Calculated properties

| formula | system | theory | remark | result |
|---|---|---|---|---|
| C on O's site near the interface of amorphous SiO₂ on amorphous InGaZnO₄ (model 2) | 4.0 Å into the amorphous InGaZnO4 from interface 1 | TASK | one site in one model; a metastable level in HSE06; includes a wider rearrangement of the stack; the same calculation in HSE06 missed its lab check | transition level above valence band of amorphous InGaZnO4 (+2/+1) 1.10 eV; transition level above valence band of amorphous InGaZnO4 (0/-1) 1.01 eV |
| a-Al₂O₃/a-InGaZnO₄ interface with a nearby oxygen vacancy | 2.0 Å into the amorphous Al2O3 from interface 2, at a site bonded to 2 Al | r2SCAN | one site in one model; one charge is only metastable; not converged with the cell's size; a lower structure may be missing; the same calculation in HSE06 missed its lab check | transition level above valence band of amorphous InGaZnO4 (+2/+1) 3.86 eV; transition level above valence band of amorphous InGaZnO4 (+2/0) 2.96 eV |